r²SCAN+rVV10 gives K3FrTe2 (Pmc2_1) a principal EFG component Vzz at the Fr site of 13.4 ×10²¹ V/m² and an asymmetry parameter η of the Fr EFG tensor of 0.06.

DFT-r2SCAN predicts that Zn6AgCu (P-6m2) has a mean atomic volume of 14.0 Å³/atom.